Simulation summary

Q: What does PET-OMat-S (machine-learned potential) give for WNbAl10 (space group P312, no. 149) (-3% uniaxial strain along [0001], other dimensions held)?
A: The elastic strain energy is 11.49 meV per atom and the axial stress under uniaxial loading (tensile positive) is -8.135 GPa.